Simulation summary

compound	space group	system	method	remark	result	experimental value
Pb2SbCl	P3m1	-	GGA-PBEsol	without LO-TO splitting	highest phonon wavenumber at q = 0 (without LO–TO splitting) 130 cm⁻¹	-
rock-salt ZrN	-	+2% biaxial strain in the (001) plane, other dimensions held	GGA-PBEsol	without LO-TO splitting	highest phonon wavenumber at q = 0 (without LO–TO splitting) 495 cm⁻¹	-
gallium aluminum nitride (Ga2AlN3)	R3	+2.4% biaxial strain in the (0001) plane	GGA-PBE	-	lowest q = 0 optical phonon frequency ν_opt (minus sign if imaginary) 153.6 cm⁻¹; mean high-frequency relative permittivity 5.601	-
aluminum nitride (AlN)	-	+1% uniaxial strain along [0001], other dimensions held	PBEsol+D3(BJ)	-	computed direct gap Eg,dir 4.152 eV	unstrained AlN (2H, P63mc): band gap = 6.2 eV (300 K)
zirconium tungsten nitride (ZrWN2)	R-3m	at 10 GPa	r²SCAN	-	mean atomic volume 10.7 Å^3/atom	-
In2PAs	R3m	-	SevenNet-l3i5 (machine-learned potential)	-	lowest q = 0 optical phonon frequency ν_opt (minus sign if imaginary) 52.35 cm⁻¹	-
Tl-Bi compound TlBi2	P6/mmm	-	r²SCAN	-	DOS near EF (about ±0.2 eV) 0.471 states/eV per atom; ⟨vF⟩ 10.63 10⁵ m/s	-
GeSi2O6	C2/c	-	GGA-PBE	-	computed Eg 3.79 eV	-